GaN (gallium nitride), N_Ga defect, net spin 1 μB at charge +1 and 0 μB at charge 0 / r²SCAN (remark: such energies were too low in their lab check) / vertical PL energy, conduction band electron captured by the defect at q = +1: 0.42 eV / vertical absorption energy for exciting an electron from the defect at charge 0 to the conduction band: 1.61 eV / vertical optical emission energy, defect to valence band, charge 0 before capture: 0.75 eV / E_abs for hole photoemission to the valence band from q = +1 (vertical): 1.95 eV
4H-SiC, Ta_Si defect, on the quasi-cubic site of Si, net spin 0 μB at charge +1 and 1 μB at charge 0 / HISS (remark: such values missed their lab check) / vertical PL energy, conduction band electron captured by the defect at q = +1: 0.53 eV / vertical absorption energy for exciting an electron from the defect at charge 0 to the conduction band: 1.31 eV / vertical optical emission energy, defect to valence band, charge 0 before capture: 2.37 eV / E_abs for hole photoemission to the valence band from q = +1 (vertical): 3.15 eV
monoclinic HfO2 (P21/c), interstitial O, net spin 0 μB at charge +2 and 1 μB at charge +1 / HISS (remark: a lower electronic state was found; such values missed their lab check) / vertical PL energy, conduction band electron captured by the defect at q = +2: 0.59 eV
quartz (SiO2) (P3_221), Os_Si defect, net spin 2 μB at charge +2 and 1 μB at charge +1 / r²SCAN (remark: the spin is unsure; such energies were too low in their lab check) / vertical PL energy, conduction band electron captured by the defect at q = +2: 4.98 eV / E_abs for hole photoemission to the valence band from q = +2 (vertical): 1.63 eV